DFT results

We ran GGA-PBEsol on CoNiSi3V in R3m, #160 and found that its modulus of rigidity (Hill average) is 95.48 GPa, its Young's modulus E in the Hill approximation is 245.2 GPa, its C11 is 331.9 GPa and its C12 is 129.2 GPa.
We ran GGA-PBE on Mg7Zn in P-6m2 and found that its modulus of rigidity (Hill average) is 17.41 GPa, its Young's modulus E in the Hill approximation is 45.33 GPa, its ΔE_mix vs. P63/mmc Mg and P63/mmc Zn is -5.012 meV per atom, its Hill-averaged Poisson ratio is 0.301, its longitudinal sound velocity v_l (polycrystalline) is 5.210 km/s and its polycrystalline transverse sound velocity is 2.778 km/s.
When ZB gallium monoarsenide is calculated with GGA-PBE, the modulus of rigidity (Hill average) is 40.30 GPa, the Young's modulus E in the Hill approximation is 99.10 GPa, the C11 is 99.12 GPa, the C12 is 42.05 GPa, the C44 is 50.79 GPa and the Hill-averaged Poisson ratio is 0.230. As measured, it has a shear modulus of 46.6 GPa, a Young's modulus of 120.4 GPa (zincblende, isotropic polycrystal average), a C11 of 118.8 GPa (single crystal, 293 K, ultrasonic), a C12 of 53.8 GPa (zinc blende, 300 K), a C44 of 59.6 GPa (zincblende) and a Poisson's ratio of 0.25.
When ordered GaAs0.75P0.25 in P-43m, #215 is calculated with LDA, the modulus of rigidity (Hill average) is 48.45 GPa, the Young's modulus E in the Hill approximation is 120.2 GPa, the energy of mixing ΔE_mix (reference states: GaAs and GaP, both in space group F-43m) is 6.158 meV per atom, the Hill-averaged Poisson ratio is 0.241, the Vickers hardness (empirical model) is 7.316 GPa and the longitudinal sound velocity v_l (polycrystalline) is 5.251 km/s.
When TiSn2S6 in C2/m is calculated with PET-OMAD-S+D3(BJ) (machine-learned potential), the modulus of rigidity (Hill average) is 28.61 GPa and the Young's modulus E in the Hill approximation is 71.58 GPa.
We ran MACE-MPA-0 (machine-learned potential) on ordered Cd0.25Mg0.5Hg0.25S0.25Te0.75 in Pmm2, #25 and found that its modulus of rigidity (Hill average) is 13.94 GPa, its Young's modulus E in the Hill approximation is 37.09 GPa, its highest Gamma-point phonon wavenumber of the calculated cell is 306.6 cm^-1, its energy of mixing ΔE_mix (reference states: CdHg3STe3 and CdMg3STe3, both in space group Pmm2) is 17.29 meV per atom, its Hill-averaged Poisson ratio is 0.331 and its longitudinal sound velocity v_l (polycrystalline) is 3.366 km/s.
We ran MACE-MPA-0+D3(BJ) (machine-learned potential) on ordered Sb2Se1.5Te1.5 in Pm, #6 and found that its modulus of rigidity (Hill average) is 17.11 GPa, its Young's modulus E in the Hill approximation is 44.10 GPa and its Hill-averaged Poisson ratio is 0.289.
We ran GGA-PBE on zinc-blende SiGe in F-43m and found that its modulus of rigidity (Hill average) is 56.01 GPa, its Young's modulus E in the Hill approximation is 134.1 GPa, its C11 is 130.3 GPa, its C12 is 45.66 GPa, its C44 is 67.55 GPa and its Hill-averaged Poisson ratio is 0.197.
We ran SevenNet-0 (machine-learned potential) on FeIn2O4 in Fd-3m and found that its modulus of rigidity (Hill average) is 39.97 GPa, its Young's modulus E in the Hill approximation is 108.5 GPa, its C11 is 162.7 GPa, its C12 is 108.7 GPa, its C44 is 51.95 GPa and its Hill-averaged Poisson ratio is 0.357.
We ran rev-vdW-DF2 on ordered Sn0.5Ge0.5Se0.5Te0.5 in R3m, #160 and found that its modulus of rigidity (Hill average) is 21.85 GPa, its Young's modulus E in the Hill approximation is 54.31 GPa, its C11 is 81.63 GPa, its C12 is 20.53 GPa and its C13 is 23.23 GPa.
We ran MACE-MPA-0 (machine-learned potential) on HfZr3O8 in C222 and found that its modulus of rigidity (Hill average) is 35.01 GPa, its Young's modulus E in the Hill approximation is 97.72 GPa and its highest Gamma-point phonon wavenumber of the calculated cell is 688.1 cm^-1.
When Ge2O2S4Sn in P1, #1 is calculated with MACE-MPA-0+D3(BJ) (machine-learned potential), the modulus of rigidity (Hill average) is 14.81 GPa, the Young's modulus E in the Hill approximation is 38.29 GPa, the highest Gamma-point phonon wavenumber of the calculated cell is 720.6 cm^-1, the energy of mixing ΔE_mix (reference states: SnGe2O6 and SnGe2S6, both in space group C2) is 65.60 meV per atom, the Hill-averaged Poisson ratio is 0.293 and the longitudinal sound velocity v_l (polycrystalline) is 3.704 km/s.
When ordered Hg0.25Zn0.75S0.5Se0.5 in Cm, #8 is calculated with GGA-PBE, the modulus of rigidity (Hill average) is 24.72 GPa, the Young's modulus E in the Hill approximation is 64.90 GPa and the Hill-averaged Poisson ratio is 0.313.
We ran SevenNet-l3i5 (machine-learned potential) on Ge2O6Ti in C2, #5 and found that its modulus of rigidity (Hill average) is 17.93 GPa, its Young's modulus E in the Hill approximation is 42.16 GPa, its highest Gamma-point phonon wavenumber of the calculated cell is 938.7 cm^-1, its energy of mixing ΔE_mix (reference states: GeO2 and TiO2, both in space group P3221) is -6.736 meV per atom, its Hill-averaged Poisson ratio is 0.176 and its longitudinal sound velocity v_l (polycrystalline) is 3.738 km/s.
When ordered Na0.125Li0.875F in Fm-3m, #225 is calculated with SevenNet-0+D3(BJ) (machine-learned potential), the modulus of rigidity (Hill average) is 39.71 GPa, the Young's modulus E in the Hill approximation is 97.78 GPa, the C11 is 107.3 GPa, the C12 is 37.35 GPa, the C44 is 43.22 GPa and the highest Gamma-point phonon wavenumber of the calculated cell is 522.5 cm^-1.
When CHfN2Ti2 in P3m1, #156 is calculated with PET-MAD-S 1.6 (machine-learned potential), the modulus of rigidity (Hill average) is 167.4 GPa, the Young's modulus E in the Hill approximation is 408.9 GPa, the C11 is 462.0 GPa, the C12 is 136.2 GPa, the C13 is 145.7 GPa and the C33 is 423.8 GPa.